Q: What does r²SCAN+D3(BJ) give for tetragonal Y-Cu-Zn-Ag compound Y6Cu2ZnAg3 (I4mm) (remark: doubtful: the k-mesh, or the interpolation on it, may be too coarse)?
A: The energy of mixing from Y3CuZn2 and Y3CuAg2 in the P4/mmm structure is 4.034 meV/atom.